First-principles data

rev-vdW-DF2 gives Al(CH3CH(CH2)CH3)(EtCp) adsorbed on Al/Co-terminated CoAl(110) (remark: the program warned about an electronic state) a net QTAIM charge on the adsorbate of -0.32 e, a work-function difference between the surface with and without the adsorbate, one adsorbate per 1.6 nm² of -0.59 eV and a highest harmonic vibrational frequency of the adsorbate of 3038 cm^-1.

LDA gives magnesium-doped ZrO2 in the polar Pca2_1 phase, Mg on 3.12% of cation sites with compensating V_O on 1.56% of O sites ((001) film at -1% biaxial strain, one quasi-random Zr31MgO63 cell, uniform polarization reversal with oxygen crossing the cation planes, through Pbcm) (remark: not checked against measurements) a polarisation switching barrier of 129.6 meV per formula unit, an energy of the switched state relative to the initial state, with the dopant sites unchanged of 0.0 meV per formula unit and a half of the polarisation reversal 2P_s along the c-axis of 65.4 μC cm⁻².

rev-vdW-DF2//r2SCAN+rVV10 predicts that the reaction H(g) → H(surface) on rearranged form of bare C54-TiSi2(001), after adsorbing 5.1 H per nm² (1.57 nm² cell) (remark: not checked against measurements) has a ΔEr averaged over coverage from 0 to this value of -2.60 eV.

PBE0-D3(BJ)/SMD//B3LYP-D4 with no outer waters predicts that the ligand substitution [Co(H2O)6]²⁺ + H2PO2⁻ ⇄ [Co(H2PO2)(H2O)5]⁺ + H2O in aqueous medium (ligand, in any protonation state: hypophosphite) (remark: the same calculation in ωB97M-V/SMD missed its lab check; the method's mean absolute error on like measurements is 8.8 log units) has a base-10 logarithm of the binding constant K at 25 °C of 6.6.